{"formula": "Q³ α-cristobalite SiO2(101) surface (4.9 SiOH nm⁻²)", "case": "band of the symmetric Si-O stretch of O bonded to two Si (mixed with the motion of the slab's own bonds; one mode per cell) at the reacting site after the step O-H* + SiPh(OMe)3 → O-SiPh(OMe)2* + MeOH, 1.6 nm² supercell", "xc": "DFT (PBEsol)", "remark": "not checked against measurements; another conformer than in r2SCAN+rVV10; the product may have lower forms; less sure, as it couples to atoms that were held; rough, from few k-points", "in-plane IR intensity per cell (x + y) [km/mol]": 92}